{"formula": "orthorhombic Fe2O(BO3)", "sg": "Pmc2_1, orthorhombic", "xc": "r2SCAN+U", "electron effective mass along a [mₑ]": 3.3}
{"formula": "monoclinic Sr3Al2P4", "sg": "C2/c, monoclinic", "xc": "r2SCAN meta-GGA", "electron effective mass at 6° from c* [mₑ]": 0.60, "electron effective mass along [010] [mₑ]": 0.63, "electron effective mass at 6° from the a axis [mₑ]": 1.5}